Computed values

We ran HSE on Pb on Si's site in alpha-quartz SiO2 (P3221) (in its lowest form at each charge) (remark: a doubtful state; it may have changed its form; not checked against measurements) and found that its ΔE_form (-2% biaxial strain, (001) plane, q = -2, EF at VBM) is 303 meV.
We ran HSE on a Pd substitutional on Al (PdAl) in AlN (ground-state configuration in each charge state) (remark: it may have changed its form; not checked against measurements) and found that its ΔE_form (-2% biaxial strain, (001) plane, q = -1, EF at VBM) is 425 meV.
We ran HSE on interstitial Ga (Gaᵢ) in GaN (ground-state configuration in each charge state) (remark: a charge isn't stable at this strain; not checked against measurements) and found that its ΔE_form (-2% biaxial strain, (001) plane, q = +2, EF at VBM) is 654 meV.
We ran GGA-PBEsol on a S substitutional on Ni (SNi) in CaF2-type NiSi₂ (remark: it may have changed its form; not checked against measurements) and found that its strain-induced change in formation energy, (001) biaxial strain of -2% is 209 meV.
When a Bi substitutional (BiSi) in Si (ground-state configuration in each charge state) is calculated with HSE (remark: a charge isn't stable at this strain), the E_form(ε_biax = -2%) − E_form(ε_biax = 0), (001) plane, q = 0 is 163 meV, the E_form(ε_biax = +2%) − E_form(ε_biax = 0), (001) plane, q = 0 is -264 meV, the formation energy change ΔE_form of the defect in charge state 0 (uniaxial stress ∥ [110], -1% strain) is 40 meV and the formation energy change ΔE_form of the defect in charge state 0 (uniaxial stress ∥ [110], +1% strain) is -63 meV.
When the P–F complex (PSi–FC) in 4H-SiC (ground-state configuration in each charge state) is calculated with HSE (remark: it may have changed its form; not checked against measurements), the ΔE_form (-2% biaxial strain, (001) plane, q = +1, EF at VBM) is 267 meV.
When a Si antisite on the Hf site (SiHf) in HfSiO₄ (I4₁/amd, no. 141) (ground-state configuration in each charge state) is calculated with HSE (remark: the supercell may bias an open shell's anisotropy; it may have changed its form; a charge isn't stable at this strain; not checked against measurements), the ΔE_form (-2% biaxial strain, (001) plane, q = -1, EF at VBM) is -133 meV.
When the H–F complex (Hᵢ–Fᵢ) in InGaZnO₄ (P2/m, no. 10) (ordered cation distribution, stable (not metastable) configuration for each charge state) is calculated with HSE (remark: it may have changed its form; not checked against measurements), the E_form(ε_biax = -2%) − E_form(ε_biax = 0), (001) plane, q = 0 is 493 meV.
We ran HSE on the F–Al complex (FO–AlHf) in HfZrO₄ (Pc, no. 7) (ordered alloy, lowest-energy configuration for each charge state) (remark: the supercell may bias an open shell's anisotropy; a charge isn't stable at this strain; not checked against measurements) and found that its ΔE_form (-2% biaxial strain, (001) plane, q = -1, EF at VBM) is -64 meV.